Computed values

formula & space group & theory & result \\
\hline
K2YInCl6 & R3 & r2SCAN+rVV10 & incompressibility 17 GPa \\
Rb3PaSb3Se8 & R-3m & r2SCAN+rVV10 & calculated energy gap 0.1 eV \\